Simulation summary

| Formula | Method | Remark | Reaction enthalpy at 298 K [kJ/mol] |
|---|---|---|---|
| gas-phase reaction Al(CH3CH(CH2)CH3)2(MeCp) → Al(CH3CH(CH2)CH3)2 + MeCp | optB88-vdW//PBE0-D3(BJ) | not checked against measurements | 305.6 |